Calculated properties

Compound & Symmetry & Theory & Remark & Formation energy per atom [eV/atom] \\
\hline
orthorhombic CsPbBr2Cl & #36 & r2SCAN & - & -1.66 \\
tetragonal Ti2Ag2NiCuZn2 & #115 & PBEsol & - & -0.11 \\
rhombohedral mercuric fluorosilicate & #148 & LDA & - & -2.73 \\
Ti2CdN & Cmcm & r2SCAN & - & -1.07 \\
rhombohedral MgHfSe3 & #148 & r2SCAN & - & -1.46 \\
hexagonal Ni2GaGe & #194 & r2SCAN & - & -0.23 \\
tetragonal Zr2FeRh & #123 & GAM & - & -0.35 \\
Mn2SiMoC4 & P3m1 & PBEsol & - & 0.35 \\
trigonal MgPdInSn & #156 & LDA & - & -0.36 \\
hexagonal NaBeN & #194 & PBEsol & - & -0.60 \\
BaMgTe2 & R3m & rSCAN & doubtful: it includes the strain energy of another functional's geometry & -1.42 \\
Y2Pd2CdHgGe4 & C222 & optPBE-vdW & - & -0.44 \\